Compound, Case, Functional, Remark, 1σ scatter in ΔE_B(Zn 2p) over 23 sites where the atom is Zn [eV]
amorphous In-Zn oxide (In:Zn = 1:3), nearest metal to an H on metal at an O vacancy holding one H (charge -1; with two electrons trapped on metals), HSE06 ΔSCF on r2SCAN geometries, not checked against measurements; a learned potential made the glass; most sites may ionize in a larger cell; some sites aren't minima in HSE06; some sites include a lasting rearrangement of the glass; most sites are probably less stable than at charge +1, 0.23